DFT results

corundum-type indium sulfide, (101̄0) facet, thickness t = 7.6 Å
functional: DFT-HSE06
E_surf: 0.22 J m⁻²

intermetallic Ca₂Mg₃Y (space group P4/mmm)
functional: PET-OMat-S (machine-learned potential)
remark: without LO-TO splitting
highest optical phonon frequency at Γ: 209 cm⁻¹